Simulation summary

HfO2 (space group Pca21), interstitial O, net spin 0 μB at charge +2 and 1 μB at charge +1, in a metastable form at charge +2 | r²SCAN (remark: one charge is never the lowest (negative U); one charge would lose its carrier to a band; from an extrapolated curve; such values missed their lab check) | reorganisation energy λ for q = +2, starting at the q = +1 equilibrium geometry 1.00 eV
amorphous In-Ga-Zn oxide (In:Ga:Zn = 3:1:1), In atom (with a share of the trapped electrons; neighbours O at 2.11, 2.16, 2.20 and 2.21 Å; nearest metal In at 2.71 Å; 2.74 Å from the defect) at interstitial H (charge -1; as a hydroxyl; nearest metals Zn at 2.4 Å, Zn at 2.7 Å, In at 2.7 Å, In at 2.9 Å and In at 2.9 Å) | HSE06 on r2SCAN geometries (remark: such values missed their lab check, which had only other elements; a learned potential made the glass; metals trap two of the electrons, and in HSE06 such forms are almost never as stable as charge +1; includes a lasting rearrangement of the glass) | C_Q(¹¹⁵In) 395 MHz | ηQ 0.63
(Sr, Mo):HfO2, antipolar orthorhombic Pbca, Sr/(all cations) = 3.12%, Mo/(all cations) = 3.12%, zero pressure, one Hf30SrMoO64 SQS | LDA (remark: not checked against measurements) | energy relative to the polar orthorhombic Pca2_1 phase -20.9 meV per formula unit
amorphous 2:1:3 indium-gallium-zinc oxide, O atom (neighbours Zn at 1.97 Å (which has 4 O), In at 2.14 Å (5 O), Zn at 2.20 Å (4 O), In at 2.29 Å (6 O)), defect-free, melt-quenched sample 4, broadened by 1 eV, energy scale aligned to the experimental peak of ZnO | r2SCAN with half a core hole (remark: such values missed their lab check; a learned potential made the glass) | O K-edge onset energy (σ = 0.25 Mb) 530.88 eV | spectral centroid Ec of the oxygen K-edge absorption in the range 528 to 548 eV 538.13 eV | photon energy of the 1st of 2 absorption maxima at the oxygen K edge 533.1 eV | photon energy of O K-edge absorption peak 2 of 2 538.0 eV
amorphous gallium zinc oxide with an atomic Ga:Zn ratio of 1:1, O atom (bonded to 4 Zn; 1.65 Å from the defect) at interstitial H (charge +1; as a hydroxyl; nearest metals Ga at 2.4 Å, Zn at 2.6 Å, Zn at 2.6 Å, Ga at 2.6 Å and Zn at 2.7 Å) | LAK on r2SCAN geometries (remark: such values missed their lab check; a learned potential made the glass) | ¹⁷O QCC (C_Q) 2.34 MHz
gaseous Ru(OSiF(OSiH3)2)Cp(CO)2 | ωB97X-D3(BJ) | permanent electric dipole moment (μ) 5.90 D
aqueous cleavage of the Ti-N bond of Ti(OOH)(OH)2-NHTi(OH)3 (a cluster model of titanium nitride in peroxide) by F⁻, 3 additional explicit water molecules, 1 M etchant, pathway in which the metal first binds the incoming group | ωB97M-V/C-PCM//B3LYP-D4 (remark: this method missed its lab check; the change with temperature is unreliable; the metal has fewer neighbors than in many solids, so may react far more easily than its film; the metal may hold too few waters; ωB97M-V's barriers on metals are below measured ones; forms with a further bridge, which can be much lower, were left out) | log10 of the Eyring rate constant per bond (s⁻¹) at 80 °C and 1 M etchant 9.6
additional Br atom in a-W2N, in equilibrium with ideal Br2(g), most favorable site 50% filled, mean across cells | RPBE on rescaled r2SCAN geometries (remark: not checked against measurements; the glass itself settled at a site, which makes this unsure; a most stable site has a host atom moved to another place, and a lower one may have been missed; a site's energy may be too low, if the glass itself settled; a learned potential made the glass) | lg(p_gas/bar) at 25 °C 58.0 | lg(p_gas/bar) at 100 °C 48.2 | lg(p_gas/bar) at 400 °C 30.8
tetragonal HfSiO4 (space group I41/amd), defect pair of a boron dopant on a silicon site and a fluorine dopant on an oxygen site, lowest-energy configuration for each charge state | HSEsol (remark: the pair may not be bound; not checked against measurements) | minimum principal component of the elastic dipole tensor, charge state -2, Fermi level at the valence band maximum (positive for expansion) -3.2 eV | middle eigenvalue of the elastic dipole tensor, charge state -2, EF at the valence band maximum (positive for lattice expansion) 0.0 eV | maximum principal elastic dipole, charge -2, EF − E_VBM = 0 (positive for expansion) 6.5 eV
Hf3≡O• dangling bond near the a-HfO2/1L MoS2 interface, 1.4 Å into the amorphous HfO2 from interface 2, total charge 0, reaction: O-H + H′2 → O-H′ + HH′ | HISS + transition-state theory with a kT/h prefactor (remark: one path at one site in one model; more than one step, with one saddle converged; not checked against measurements) | log10(k_forward [s⁻¹]), ZPE included, at 125 °C -0.6 | log10(k_forward [s⁻¹]), ZPE included, at 400 °C 5.2 | log10(k_reverse [s⁻¹]) at 125 °C, incl. ZPE -0.6 | log10(k_reverse [s⁻¹]) at 400 °C, incl. ZPE 5.2
H3O⁺-mediated Si–O bond hydrolysis in SiH2(GeH3)–OH (SiGe cluster model) in aqueous solution, with 3 extra explicit water molecules and 1 M etchant, via an associative route | PBE0-D3(BJ)/SMD//B3LYP-D4 (remark: this method missed its lab check; probably too high, as the hydronium must stay beside the bond) | complexation free energy at 25 °C (reactant complex minus separated reactants) 25.1 kJ mol⁻¹ | G_rel of the intermediate (adduct, 25 °C, separated reactants as reference) 49.0 kJ mol⁻¹ | product-complex free energy at 25 °C, referenced to the free reactants 23.4 kJ mol⁻¹
amorphous gallium zinc oxide with an atomic Ga:Zn ratio of 1:2, O atom (bonded to 1 Ga and 2 Zn; 2.95 Å from the defect) at an O vacancy holding two H (charge +2; as one H on metal and a hydroxyl; the missing O was bonded to 1 Ga and 3 Zn; nearest metals Ga at 1.7 Å, Zn at 2.1 Å, Zn at 2.3 Å, Zn at 2.9 Å and Ga at 3.4 Å) | LAK on r2SCAN geometries (remark: such values missed their lab check; a learned potential made the glass) | ¹⁷O QCC (C_Q) 5.37 MHz
reaction Si2H6* → 2 SiH3* on Si-terminated PtSi(011) (axes b < a < c) precovered with 15.8 Si per nm², periodic surface cell of 1.58 square nanometres | rev-vdW-DF2 (remark: not checked against measurements; the surface itself rearranges; the layer rearranges into a lower form than its reference; the search may have missed a lower arrangement of the layer) | ΔrE for separately adsorbed species -1.44 eV
orthorhombic NiSi (space group Pnma), sulfur diffusing interstitially, S sits on an Ni site and kicks that Ni out at equilibrium, highest saddle for migration in the (100) plane, coordination 4 Si, 3 Ni, off-site Ni host atoms | r²SCAN | ħω_min of the three S normal modes (frozen host) 37 meV | S vibrational energy ħω (middle of three modes, frozen host lattice) 43 meV | highest S vibrational frequency ħω in the rigid-lattice approximation 50 meV
alpha-Al2O3 (space group R-3c), Ge on Al's site next to N on O's site, charge +1, spin 1/2, about C1 symmetry, nucleus: Al with 5 O at 1.82 to 1.98 Å and 1 N at 2.05 Å, 2.05 Å from the atom with the most spin | HSE06 | local spin population from Voronoi analysis 0.006 electrons | atomic p spin population ρp (PAW sphere) 0.001 electrons | Nd↑ − Nd↓ in the atom's PAW sphere 0.002 electrons
HfZrO4 (space group Pc), defect pair of an aluminum dopant on a hafnium site and a tungsten dopant on a hafnium site, polar orthorhombic phase, Hf and Zr in alternate (001) planes, charge 0, spin 1/2, about C1 symmetry, nucleus: Al with 6 O at 1.89 to 2.13 Å, part of the defect, 3.76 Å from the atom with the most spin | DD-PBE0 on HSE06 geometries | local spin population from Voronoi analysis 0.000 electrons
bare TiN(100), C atom (in CO; bonded to O, and to Ti of the surface) of the adsorbed product of the step CoCp(CO)2 → Co(C5H5)(CO)* + CO*, coverage 0.86 per nm² | PBEsol ΔSCF on r2SCAN+rVV10 geometries (remark: its lab check passed, but had no case like this; the product may have lower forms) | C 1s core-level binding energy (CLBE, Fermi-level reference, aligned to one measured peak) 285.97 eV
aqueous complex-formation reaction Cu(C5H7O2)(H2O)4⁺ + C5H7O2⁻ = Cu(C5H7O2)2(H2O)2⁰ + 2 H2O, ligand, in any protonation state: acetylacetonate | LC-ωPBE-D3(BJ)/SMD//B3LYP-D4 with no outer waters (remark: the same calculation in ωB97M-V/SMD missed its lab check; the method's mean absolute error on like measurements is 10.4 log units) | log10 of the stability constant at 25 °C 14.9
gas-phase dissociative ionization e⁻ + Zr(OMe)3(OSiMe3) → Zr(OMe)3 + OSiMe3⁺ (rearranged) + 2 e⁻ | r2SCAN-D4//ωB97X-D3(BJ) (remark: not checked against measurements) | reaction threshold energy from thermochemistry at 0 K 11.60 eV
amorphous In-Ga-Zn oxide (In:Ga:Zn = 1:2:1), O atom (of a hydroxyl; neighbours Ga at 1.96 Å (which has 5 O), Zn at 2.06 Å (3 O); H at 0.969 Å; 0.97 Å from the defect) at interstitial H (charge -1; as a hydroxyl; nearest metals Zn at 2.5 Å, Ga at 2.5 Å, Ga at 2.6 Å, Zn at 2.9 Å and Ga at 3.1 Å) | r2SCAN ΔSCF (remark: a learned potential made the glass; it may ionize in a larger cell; metals trap two of the electrons, and in HSE06 such forms are almost never as stable as charge +1; includes a lasting rearrangement of the glass; without the cell's charged background, about 0.2 eV higher per unit of positive charge) | O 1s core-level binding energy shift relative to the O average in the defect-free film 0.33 eV
MoSi2 (space group I4/mmm), cleavage through a sheet of Sb on Si sites in the (001) plane, C11b structure, 2.44 Sb per nm² or 1 per 4 primitive cells of the plane, neutral cell, cut between atomic planes 1.33 Å apart, with Si outermost on both sides | RPBE on rescaled r2SCAN geometries (remark: not checked against measurements) | relaxed ΔW_sep per Sb atom (bulk-to-surface E_seg, negative if embrittling) -2.91 eV | relative change in relaxed cleavage energy compared with the pristine crystal -25.7 % | ideal work of separation to form two relaxed surfaces 3.23 J/m2
α-cristobalite SiO2(101) surface with 4.9 single silanol groups/nm², reaction O-Sn(NMe2)3* + N2H4 → O-Sn(NMe2)2(NHNH2)* + HNMe2 (co-reactant's ligand exchange; following O-H* + Sn(NMe2)4 → O-Sn(NMe2)3* + HNMe2; the grafted Sn is bonded to one O of the surface), computational cell spanning 1.63 nm^2 | r2SCAN+rVV10 (remark: not checked against measurements) | adsorption energy prior to reaction (negative values indicate binding) -0.96 eV | overall reaction energy ΔE (isolated reactants → isolated products) -0.08 eV | reaction energy from separated reactants to separated products at the most favorable site found -0.22 eV | reaction energy from isolated reactants to adsorbed products (before desorption) -0.90 eV | energy cost of releasing the product molecule from the surface into the gas phase 0.81 eV
F diffusion toward the bulk at the W(110) surface, most weakly bound F adatom at a coverage of 10.5 atoms/nm² (6 per cell), the rest remaining adsorbed, from its most stable surface site to its most stable subsurface site within 2.15 Å of the surface | RPBE + harmonic transition-state theory on rescaled rev-vdW-DF2 geometries and vibrations (remark: not checked against measurements; the saddle leads to a state with another adatom moved) | decimal logarithm of the rate constant k in reciprocal seconds at 200 °C -44.0 | decimal logarithm of the rate constant k in reciprocal seconds at 300 °C -34.2 | decimal logarithm of the rate constant k in reciprocal seconds at 400 °C -27.2
a free-standing (100) film of 6 cation layers cut from antipolar orthorhombic (Pbca) ZrO2, indexed on a 10.1 × 5.3 × 5.1 Å cell, at -3% biaxial strain, bare | r2SCAN+rVV10 (remark: not checked against measurements; it may have no barrier to the lower form; only metastable) | magnitude of the in-plane cation–anion polar displacement at the film center 0.216 Å | out-of-plane cation–anion polar displacement magnitude δ⊥ at the film center 0.005 Å
tetragonal WSi2 (space group I4/mmm), nitrogen diffusing interstitially | RPBE on rescaled r2SCAN geometries (remark: not checked against measurements) | diffusion barrier in the (001) plane without zero-point correction 0.86 eV | diffusion barrier in the (001) plane with r2SCAN zero-point correction 0.84 eV
W(NtBu)2(NMe2)2 adsorbed on bare rutile SnO2(110), molecular adsorbate, areal density 0.58 nm⁻² | rev-vdW-DF2//r2SCAN+rVV10 (remark: not checked against measurements; partly dissociated, with a bond stretched by over 18%; the gap nearly closes, so it's sensitive to the cell and method; depends on the slab's thickness) | E_slab+ads − E_slab − E_ads,free -2.51 eV
H diffusion along the coincidence interface of Mo(110) with Ru(0001), 15:16 coincidence cell, rotation angle 24.7°, Ru strained by 3% and 0.9% | RPBE (remark: the same calculation in r2SCAN missed its lab check; an idealized interface) | energy penalty for substitutional occupancy by H relative to its most stable state there 1.31 eV | excess energy of H on an interstitial site over the most favorable H configuration there 0.00 eV
amorphous 5:1:3 indium-gallium-zinc oxide, O atom (bonded to 3 In and 1 Ga; 3.26 Å from the defect) at interstitial H (charge +1; as a hydroxyl; nearest metals In at 2.6 Å, In at 2.6 Å, In at 2.7 Å, In at 2.7 Å and In at 2.8 Å) | LAK on r2SCAN geometries (remark: such values missed their lab check; a learned potential made the glass) | ¹⁷O QCC (C_Q) -2.32 MHz
rutile TiO2 (space group P42/mnm), titanium vacancy, total magnetic moment 0 μB for q = -2 and 1 μB for q = -3, metastable configuration at q = -3 | HSE06 + one-dimensional multiphonon theory (remark: one charge is never the lowest (negative U); an unsure charge correction; depends on the cell's size; from an extrapolated curve; such values missed their lab check badly, and real capture can be far faster) | direct multiphonon electron capture cross-section at 300 K, charge state -2 1.9e-15 cm² | direct multiphonon electron capture cross-section at 150 K, charge state -2 1.7e-15 cm² | direct multiphonon electron capture cross-section at 450 K, charge state -2 2.3e-15 cm² | direct multiphonon electron capture coefficient at 300 K for the defect in charge state -2 2.3e-08 cm³/s | apparent activation energy for thermally activated electron capture, from σn(T) near 300 K, capture at charge -2 0.01 eV
trigonal Ta2N (space group P-3m1), self-supporting film (orientation (10-10), thickness 0.71 nm), [0001] transport at 300 K, 8-atomic-layer slab with two Ta-terminated surfaces, each cleaved 0.89 Å above the underlying Ta layer | PBEsol + non-self-consistent spin-orbit coupling on rescaled r2SCAN geometries (remark: not checked against measurements; functionals differ widely on its moments) | ballistic conductance per unit width at E − EF = -0.2 eV 5.64 G₀/nm | ballistic conductance per unit width at E − EF = -0.1 eV 6.44 G₀/nm | ballistic conductance per unit width at E − EF = +0.1 eV 5.60 G₀/nm | ballistic conductance per unit width at E − EF = +0.2 eV 6.20 G₀/nm
wurtzite Al0.75Sc0.25N co-doped with Zn (8.33% of cation sites) and Zr (8.33% of cation sites), stress-free, single Al28Sc12Zr4Zn4N48 special quasirandom structure, lowest-barrier path found without constraints for polarization reversal in 48 formula units | HSE06 on r2SCAN+rVV10 geometries | theoretical energy band gap (at the transition state) 2.79 eV
amorphous indium zinc oxide with an atomic In:Zn ratio of 1:3, O atom (bonded to 1 In and 3 Zn; 2.83 Å from the defect) at an O vacancy holding one H (charge +1; as H on metal; the missing O was bonded to 2 In and 2 Zn; nearest metals Zn at 1.9 Å, Zn at 2.2 Å, In at 2.4 Å, In at 2.4 Å and Zn at 3.1 Å) | HSE06 on r2SCAN geometries (remark: such values missed their lab check; a learned potential made the glass) | ¹⁷O QCC (C_Q) 1.91 MHz